{"formula": "TiN(111), with a full layer of NH in the places of the next N versus methylated amorphous SiO2 (a model of SiOCH), with 2.8 Si-CH3 and 1.4 OH per nm²", "case": "initial uptake of tricarbonyl(2,3-dimethylbutadiene)ruthenium with no inhibitor, partial pressure of the precursor: 10 Pa", "xc": "transition-state theory on r2SCAN+rVV10 (no better than guessing on published processes)", "remark": "this method missed its lab check on sticking probabilities; first steps on ideal surfaces, not a film's selectivity; one patch of a glass that a learned potential made; the limits are for a further step that takes 1 s or no time; the slab may have a lower form; this approach missed its lab check on selectivity; uptake on NH-covered TiN may be too low; uptake on SiOCH may be too low", "lower limit of log10 of the uptake rate on NH-covered TiN over that on SiOCH (150 °C)": -10.1, "lower limit of log10 of the uptake rate on NH-covered TiN over that on SiOCH (250 °C)": -10.2, "lower limit of log10 of the uptake rate on NH-covered TiN over that on SiOCH (350 °C)": -10.2, "upper limit of log10 of the uptake rate on NH-covered TiN over that on SiOCH (150 °C)": -3.0, "upper limit of log10 of the uptake rate on NH-covered TiN over that on SiOCH (250 °C)": -0.3, "upper limit of log10 of the uptake rate on NH-covered TiN over that on SiOCH (350 °C)": 1.5}